First-principles data

an NMR calculation (GIPAW in PBEsol) run on half-Heusler YPtSb, element: Y finished: largest span of ⁸⁹Y's shielding = 0 ppm